DFT results

OH-terminated amorphous SiO₂ (4.1 OH nm⁻²), reaction [C4H10O3P]* + Mo(PhEt)2 → [C4H10O3P]Mo(PhEt)* + PhEt (Mo(PhEt)2 = bis(ethylbenzene)molybdenum) at a full inhibitor layer of butylphosphonic acid (bound by BuPO3H2 + OH* → PC4H10O3* + H2O; 3.4 per nm²), less one molecule per cell,, 1.45 nm² surface unit cell, gas-phase pressure of 10 Pa
functional: transition-state theory on r2SCAN+rVV10
remark: not checked against measurements; no saddle was found; one patch of a glass that a learned potential made; the products lie above the transition state; the slab has a lower form; with estimated vibrations
log10(r_net / s⁻¹) per site at 150 °C, competing reactions neglected: -25.9
log10(r_net / s⁻¹) per site at 350 °C, competing reactions neglected: -16.3

clean Ru(0001), reaction C8H18O3P* → C8H17* + HO3P* at a full inhibitor layer of octylphosphonic acid (bound by OctPO3H2 → PC8H18O3* + ½ H2; 5.7 per nm²), cell footprint 1.57 nm²
functional: transition-state theory on optB88-vdW//r2SCAN+rVV10
remark: r2SCAN+rVV10 missed its lab check on layers' densities and losses; a product that is written as adsorbed lies loose; faster ways of decomposing weren't searched; the product can fall back, so it assumes a further step that takes 1 s; the products may lie far above their lowest places; with estimated vibrations
log10(r_net / s⁻¹) per site at 150 °C, competing reactions neglected: -21.8
log10(r_net / s⁻¹) per site at 250 °C, competing reactions neglected: -15.1
log10(r_net / s⁻¹) per site at 350 °C, competing reactions neglected: -11.5
log10(r_net / s⁻¹) per site at 450 °C, competing reactions neglected: -9.9

bare Cu(110), reaction Ru(tmm)(CO)3 → Ru(tmm)(CO)2* + CO* (Ru(tmm)(CO)3 = tricarbonyl(trimethylenemethane)ruthenium) at a full inhibitor layer of aniline (bound by aniline → C6H6N* + ½ H2; 3.7 per nm²), 1.08 nm² cell, gas at 10 Pa
functional: transition-state theory on rev-vdW-DF2//r2SCAN+rVV10
remark: not checked against measurements; from a constrained structure, not a true saddle; the product can fall back, so it assumes a further step that takes 1 s; with estimated vibrations
log10(r_net / s⁻¹) per site at 150 °C, competing reactions neglected: -15.1
log10(r_net / s⁻¹) per site at 250 °C, competing reactions neglected: -14.9
log10(r_net / s⁻¹) per site at 350 °C, competing reactions neglected: -14.7

bare TiN(100), reaction [C6H5O3P]H* + Ru(EtCp)2 → [C6H5O3P]Ru(EtCp)* + EtCpH (Ru(EtCp)2 = bis(ethylcyclopentadienyl)ruthenium) at a full inhibitor layer of phenylphosphonic acid (bound by PhPO3H2 → PC6H6O3* + ½ H2; 4.5 per nm²), less one molecule per cell,, 1.78 nm² cell, gas at 10 Pa
functional: transition-state theory on rev-vdW-DF2//r2SCAN+rVV10
remark: not checked against measurements; a higher saddle may lie on the way; no saddle was found; the products lie above the transition state; with estimated vibrations
log10(r_net / s⁻¹) per site at 150 °C, competing reactions neglected: -27.2
log10(r_net / s⁻¹) per site at 250 °C, competing reactions neglected: -21.6
log10(r_net / s⁻¹) per site at 350 °C, competing reactions neglected: -18.1

OH-terminated amorphous HfO₂ (6.7 OH nm⁻²), reaction [C6H6N]* + Hf(OiPr)4 → OiPr* + [C6H6N]Hf(OiPr)3 (Hf(OiPr)4 = tetraisopropoxohafnium) at a full inhibitor layer of aniline (bound by aniline + OH* → C6H6N* + H2O; 4.2 per nm²), 1.19 nm² surface unit cell, gas-phase pressure of 10 Pa
functional: transition-state theory on optB88-vdW//r2SCAN+rVV10
remark: not checked against measurements; crowded by its periodic images; from a constrained structure, not a true saddle; one patch of a glass that a learned potential made; the separated products may be too high; with estimated vibrations
log10(r_net / s⁻¹) per site at 150 °C, competing reactions neglected: -9.6
log10(r_net / s⁻¹) per site at 250 °C, competing reactions neglected: -8.7
log10(r_net / s⁻¹) per site at 350 °C, competing reactions neglected: -8.1

a-Al₂O₃ with 7.2 F/nm², reaction F* + MoCl5 → Cl* + MoFCl4, 1.11 nm² surface unit cell, gas-phase pressure of 10 Pa
functional: transition-state theory on rev-vdW-DF2//r2SCAN+rVV10
remark: this method missed its lab check on sticking probabilities; includes a rearrangement of the surface; one patch of a glass that a learned potential made; other bonds change too; the adsorbed molecule has a nearly broken bond; the product can fall back, so it assumes a further step that takes 1 s; the slab has a lower form; with estimated vibrations
log10(r_net / s⁻¹) per site at 150 °C, competing reactions neglected: -0.9
log10(r_net / s⁻¹) per site at 250 °C, competing reactions neglected: -1.9
log10(r_net / s⁻¹) per site at 350 °C, competing reactions neglected: -3.7
log10(r_net / s⁻¹) per site at 450 °C, competing reactions neglected: -4.4

clean W(110), reaction [C7H5O2]* + MoCl5 → Cl* + [C7H5O2]MoCl4* at a full inhibitor layer of benzoic acid (bound by PhCOOH → C7H5O2* + ½ H2; 2.0 per nm²), 1.48 nm² surface unit cell, gas-phase pressure of 10 Pa
functional: transition-state theory on optB88-vdW//r2SCAN+rVV10
remark: not checked against measurements; from a constrained structure, not a true saddle; the product can fall back, so it assumes a further step that takes 1 s; with estimated vibrations
log10(r_net / s⁻¹) per site at 250 °C, competing reactions neglected: 0.1
log10(r_net / s⁻¹) per site at 400 °C, competing reactions neglected: -2.4
log10(r_net / s⁻¹) per site at 550 °C, competing reactions neglected: -4.4

Si(100)-(2×1) with one Si–NH₂ and one Si–H per dimer and all Si–NH₂ sites along the same edge of the row, reaction Si-H* + Hf(MeCp)2Me(OMe) → Si-Hf(MeCp)2(OMe)* + CH4 (Hf(MeCp)2Me(OMe) = methoxo(methyl)bis(methylcyclopentadienyl)hafnium), 1.18 nm² surface unit cell, gas-phase pressure of 10 Pa
functional: transition-state theory on r2SCAN+rVV10
remark: this method missed its lab check on sticking probabilities; crowded by its periodic images; with estimated vibrations
log10(r_net / s⁻¹) per site at 150 °C, competing reactions neglected: -13.1
log10(r_net / s⁻¹) per site at 250 °C, competing reactions neglected: -11.4
log10(r_net / s⁻¹) per site at 350 °C, competing reactions neglected: -10.2
log10(r_net / s⁻¹) per site at 450 °C, competing reactions neglected: -9.3

clean Co(0001), reaction Si(nPr)(OMe)3 → C6H15O3Si* + H* (by C-H scission; Si(nPr)(OMe)3 = trimethoxy(propyl)silane), 1.47 nm² surface unit cell, gas-phase pressure of 10 Pa
functional: transition-state theory on r2SCAN+rVV10
remark: this method missed its lab check on sticking probabilities; assumes that the H is carried off
log10(r_net / s⁻¹) per site at 150 °C, competing reactions neglected: 4.0
log10(r_net / s⁻¹) per site at 250 °C, competing reactions neglected: 3.8
log10(r_net / s⁻¹) per site at 350 °C, competing reactions neglected: 2.8
log10(r_net / s⁻¹) per site at 450 °C, competing reactions neglected: 2.0

disordered RuO₂ adlayer on Ru(0001) with surface OH coverage of 3.8 per nm² (model of native RuOx on Ru), reaction O-H* + Hf(NMe2)4 → O-Hf(NMe2)3* + HNMe2 (Hf(NMe2)4 = tetrakis(dimethylamido)hafnium) at a full inhibitor layer of acetylacetone (enol) (bound by Hacac + OH* → C5H7O2* + H2O; 2.5 per nm²), less one molecule per cell,, 1.57 nm² surface unit cell, gas-phase pressure of 10 Pa
functional: transition-state theory on r2SCAN+rVV10
remark: not checked against measurements; an unconfirmed saddle; one patch of a glass that a learned potential made; other bonds change too; with estimated vibrations
log10(r_net / s⁻¹) per site at 150 °C, competing reactions neglected: 4.1
log10(r_net / s⁻¹) per site at 250 °C, competing reactions neglected: 4.1
log10(r_net / s⁻¹) per site at 350 °C, competing reactions neglected: 4.0

bare Mo(110), reaction [C5H4N]* + MoF6 → F* + [C5H4N]MoF5* at a full inhibitor layer of pyridine (bound by pyridine → C5H4N* + ½ H2; 4.6 per nm²), 1.54 nm² cell, gas at 10 Pa
functional: transition-state theory on rev-vdW-DF2//r2SCAN+rVV10
remark: not checked against measurements; each molecule is taken to wait as the bound ion; from a constrained structure, not a true saddle; the adsorbed precursor is ionized, so this holds only at about one per cell; the product can fall back, so it assumes a further step that takes 1 s; with estimated vibrations
log10(r_net / s⁻¹) per site at 250 °C, competing reactions neglected: -9.7
log10(r_net / s⁻¹) per site at 400 °C, competing reactions neglected: -7.7
log10(r_net / s⁻¹) per site at 550 °C, competing reactions neglected: -6.7

OH-terminated wz-CoO(0001), 5.7 bridge-bonded OH per nm², a model for cobalt's native oxide, reaction C2H5O* + H2O → EtOH + OH* at a full inhibitor layer of ethanol (bound by EtOH + OH* → C2H5O* + H2O; 5.7 per nm²), 1.40 nm² surface unit cell, gas-phase pressure of 10 Pa
functional: transition-state theory on optB88-vdW//r2SCAN+rVV10
remark: r2SCAN+rVV10 missed its lab check on layers' densities and losses; includes a rearrangement of the surface; the loss may only thin the layer; the reference surface relaxed to a lower form; this method nearly closes the oxide's gap
log10(r_net / s⁻¹) per site at 150 °C, competing reactions neglected: 1.7
log10(r_net / s⁻¹) per site at 250 °C, competing reactions neglected: 1.9
log10(r_net / s⁻¹) per site at 350 °C, competing reactions neglected: 1.7
log10(r_net / s⁻¹) per site at 450 °C, competing reactions neglected: 1.6